Computed values

When Mg2ScWO6 in P1 is calculated with r2SCAN+U (remark: without LO-TO splitting), the highest phonon wavenumber at q = 0 (without LO–TO splitting) is 792 cm-1.
We ran r2SCAN meta-GGA on Ba3SrMo4O16 in P1 and found that its position of the strongest Raman peak is 323 cm-1, its area percentage of the strongest Raman peak is 13, its scattering efficiency of the strongest Raman line is 98 ×10⁻⁹ per cm per sr, its total Raman scattering efficiency S is 770 ×10⁻⁹ per cm per sr and its average ion-clamped dielectric constant is 3.40.
When Ni2ZnAl in P4/mmm is calculated with r2SCAN meta-GGA, the critical temperature for superconductivity with Coulomb parameter μ* = 0.10 is 0.00 K and the critical temperature for superconductivity with Coulomb parameter μ* = 0.16 is 0.00 K.
We ran HSE06+SOC on p-type carriers in MoSBr in F-43m (remark: The holes are so heavy that they may hop rather than move in bands, which the calculation assumes) and found that its Seebeck coefficient at 300 K and a carrier concentration of 1e+18 cm⁻³ is 758 uV/K, its Seebeck coefficient at 300 K and a carrier concentration of 1e+19 cm⁻³ is 560 uV/K, its Seebeck coefficient at 300 K and a carrier concentration of 1e+20 cm⁻³ is 361 uV/K and its Seebeck coefficient at 300 K and a carrier concentration of 1e+21 cm⁻³ is 158 uV/K.
When holes in PbSe in Cmcm is calculated with HSE06+SOC, the Seebeck coefficient at 900 K and a carrier concentration of 1e+18 cm⁻³ is 492 uV/K, the Seebeck coefficient at 900 K and a carrier concentration of 1e+19 cm⁻³ is 446 uV/K, the Seebeck coefficient at 900 K and a carrier concentration of 1e+20 cm⁻³ is 259 uV/K and the Seebeck coefficient at 900 K and a carrier concentration of 1e+21 cm⁻³ is 118 uV/K.
We ran r2SCAN meta-GGA on NaCdAlF6 in Pnma and found that its vibrational Helmholtz free energy at 50 K is 54 meV/atom, its vibrational Helmholtz free energy at 100 K is 52 meV/atom, its vibrational Helmholtz free energy at 200 K is 41 meV/atom, its vibrational Helmholtz free energy at 298 K is 21 meV/atom, its vibrational Helmholtz free energy at 600 K is -79 meV/atom and its vibrational Helmholtz free energy at 1000 K is -269 meV/atom.
When CuAlCr4Se8 in F-43m is calculated with r2SCAN meta-GGA, the average on-site force constant of Cu is 65 N/m, the average on-site force constant of Al is 150 N/m, the average on-site force constant of Cr is 171 N/m and the average on-site force constant of Se is 139 N/m.
We ran r2SCAN meta-GGA on VS (vanadium monosulfide) in P6_3/mmc and found that its calculated lowest direct bandgap is 1.26 eV.
When holes in beta-PbO2 in P42/mnm is calculated with r2SCAN+SOC (remark: The undoped crystal's own electrons and holes change the coefficient by 10 μV/K or more up to 10²⁰ per cm³ at 300 K, up to 10²¹ at 600 K and up to 10²¹ at 900 K, and the second set's often at heavier doping and lower temperature too. Those values, of which some even have their sign reversed, hang on the overlap, and on giving electrons and holes the same relaxation time. r2SCAN can close a real gap. HSE06 gives these bands a gap of 0.07 eV), the Seebeck coefficient at 600 K and a carrier concentration of 1e+18 cm⁻³ is -21 uV/K, the Seebeck coefficient at 600 K and a carrier concentration of 1e+19 cm⁻³ is -20 uV/K, the Seebeck coefficient at 600 K and a carrier concentration of 1e+20 cm⁻³ is 3 uV/K and the Seebeck coefficient at 600 K and a carrier concentration of 1e+21 cm⁻³ is 122 uV/K.
When BaIn2Te2Se2 in Cccm is calculated with r2SCAN+rVV10, the vibrational Helmholtz free energy at 50 K is 19 meV/atom, the vibrational Helmholtz free energy at 100 K is 11 meV/atom, the vibrational Helmholtz free energy at 200 K is -19 meV/atom, the vibrational Helmholtz free energy at 298 K is -60 meV/atom, the vibrational Helmholtz free energy at 600 K is -232 meV/atom and the vibrational Helmholtz free energy at 1000 K is -519 meV/atom.
We ran HSE06+SOC on electron transport in Bi2AsS2 in C2/m and found that its maximum power factor divided by relaxation time at 300 K is 5.8 ×10¹⁰ W/(m K² s), its maximum power factor divided by relaxation time at 600 K is 15 ×10¹⁰ W/(m K² s) and its maximum power factor divided by relaxation time at 900 K is 29 ×10¹⁰ W/(m K² s).
When SrCaZnAsP in Cmc21 is calculated with r2SCAN meta-GGA, the rms atomic displacement of strontium per Cartesian direction at 298 K is 0.107 Å, the rms atomic displacement of calcium per Cartesian direction at 298 K is 0.094 Å, the rms atomic displacement of zinc per Cartesian direction at 298 K is 0.105 Å, the rms atomic displacement of arsenic per Cartesian direction at 298 K is 0.094 Å and the rms atomic displacement of phosphorus per Cartesian direction at 298 K is 0.086 Å.